reactant complex of the gas-phase ligand exchange Ni(acac)2 + AlI3 → Ni(acac)I + Al(acac)I2, triplet; acac: acetylacetonate / PW6B95-D3(BJ)//ωB97X-D3(BJ) (remark: not checked against measurements; a ground state's spin is unsure) / enthalpy at 298 K with respect to the infinitely separated reactants -122.4 kJ/mol
the reactant complex of the gas-phase ligand exchange MoO2Cl2 + In(CH3)3 → MoO2(CH3)Cl + In(CH3)2Cl, singlet / PW6B95-D3(BJ)//ωB97X-D3(BJ) (remark: not checked against measurements) / enthalpy at 298 K with respect to the infinitely separated reactants -26.0 kJ/mol
GeH<sub>4</sub>···O pre-reaction complex for gas-phase abstraction leading to GeH<sub>3</sub> + OH, triplet state / ωB97M-V//ωB97X-D3(BJ) (remark: not checked against measurements) / enthalpy at 298 K with respect to the infinitely separated reactants -2.0 kJ/mol
intermediate in the gas-phase formation of SnHCl and Al(CH<sub>3</sub>)<sub>2</sub>Cl from SnCl<sub>2</sub> and AlH(CH<sub>3</sub>)<sub>2</sub> via ligand exchange, singlet state, old and new bonds both present / PW6B95-D3(BJ)//ωB97X-D3(BJ) (remark: not checked against measurements) / enthalpy at 298 K with respect to the infinitely separated reactants -141.2 kJ/mol
an intermediate of the gas-phase ligand exchange W((CH3)3CN)2(N(CH3)2)2 + BH3 → WH((CH3)3CN)2(N(CH3)2) + BH2N(CH3)2, singlet, with both the old and the new bonds / PW6B95-D3(BJ)//ωB97X-D3(BJ) (remark: not checked against measurements) / enthalpy at 298 K with respect to the infinitely separated reactants -159.9 kJ/mol
intermediate of the gas-phase ligand exchange Sc(Me-amd)Cp2 + Si2H6 → ScHCp2 + CH3NC(CH3)N(CH3)SiH2SiH3, singlet, with both the old and the new bonds; Me-amd: N,N'-dimethylacetamidinate / PBE0-D3(BJ)//ωB97X-D3(BJ) (remark: not checked against measurements) / enthalpy at 298 K with respect to the infinitely separated reactants 37.1 kJ/mol
the reactant complex of the gas-phase protolysis ScCp2Cl + CH3CH2OH → Sc(CH3CH2O)Cp2 + HCl, singlet / r2SCAN-D4//ωB97X-D3(BJ) (remark: not checked against measurements) / enthalpy at 298 K with respect to the infinitely separated reactants -81.8 kJ/mol
Al(CH<sub>3</sub>)<sub>3</sub>···CH<sub>3</sub>C(O)OH reactant complex on the gas-phase protonolysis pathway to Al(CH<sub>3</sub>C(O)O)(CH<sub>3</sub>)<sub>2</sub> + CH<sub>4</sub>, spin-zero state / r2SCAN-D4//ωB97X-D3(BJ) (remark: not checked against measurements) / enthalpy at 298 K with respect to the infinitely separated reactants -97.3 kJ/mol
the product complex of the gas-phase abstraction Si(CH3)3(N(CH3)2) + F → Si(CH2)(CH3)2(N(CH3)2) + HF, doublet / PW6B95-D3(BJ)//ωB97X-D3(BJ) (remark: not checked against measurements) / enthalpy at 298 K with respect to the infinitely separated reactants -184.8 kJ/mol
Si(CH<sub>3</sub>)<sub>4</sub>···O pre-reaction complex for gas-phase abstraction leading to Si(CH<sub>2</sub>)(CH<sub>3</sub>)<sub>3</sub> + OH, triplet state / PBE0-D3(BJ)//ωB97X-D3(BJ) (remark: not checked against measurements) / enthalpy at 298 K with respect to the infinitely separated reactants -2.5 kJ/mol
the reactant complex of the gas-phase ligand exchange Rh(Me-amd)(CO)2 + AlCl3 → RhCl(CO)2 + Al(Me-amd)Cl2, singlet; Me-amd: N,N'-dimethylacetamidinate / PBE0-D3(BJ)//ωB97X-D3(BJ) (remark: not checked against measurements) / enthalpy at 298 K with respect to the infinitely separated reactants -170.6 kJ/mol
encounter complex for gas-phase conversion of Sc(CH<sub>3</sub>)<sub>2</sub>Cl and Al(CH<sub>3</sub>)<sub>3</sub> into Sc(CH<sub>3</sub>)<sub>3</sub> and Al(CH<sub>3</sub>)<sub>2</sub>Cl by ligand exchange, spin-zero state / ωB97M-V//ωB97X-D3(BJ) (remark: not checked against measurements) / enthalpy at 298 K with respect to the infinitely separated reactants -168.0 kJ/mol